Calculated properties

Zn$_{2}$Ti$_{3}$O$_{8}$ (P6$_{3}$mc, No. 186) | r²SCAN | B$_{0}$ 164 GPa
CoSiTe(100) surface (P2$_{1}$/c, No. 14), slab: large | the study of adsorption in HSE06+D4 (starting from r²SCAN+rVV10's structures) | energy of adsorption of CO from the D4-corrected HSE06 hybrid functional -2.05 eV
hexagonal Na1 Nb1 Te2 (P6<sub>3</sub>/mmc, hexagonal), temperature: 300, doping: 20 | r²SCAN's bands with HSE06's correction to the gap (with spin-orbit coupling) | calculated bandgap including spin-orbit coupling (negative if the bands overlap) 0.86 eV
Sr2MnAlO5 (Ima2), (010) surface | r²SCAN | surface energy γ 1.32 J/m²
La (P6/mmm) | r²SCAN+rVV10 | B$_{0}$ 27 GPa [expt.: La (dhcp, P63/mmc): bulk modulus = 27.9 GPa (300 K)]
Ag$_{4}$MgCd$_{8}$In$_{3}$Se$_{15}$I(100) surface (Pm, No. 6) | r²SCAN | surface energy γ 0.34 J/m²
CoMnSiO$_{4}$ (Pnma, No. 62) | r²SCAN+U | shear modulus μ 55 GPa | modulus of elasticity in tension 147 GPa
Cu4S3 (R-3m), (01-15) surface | r²SCAN | WF 5.52 eV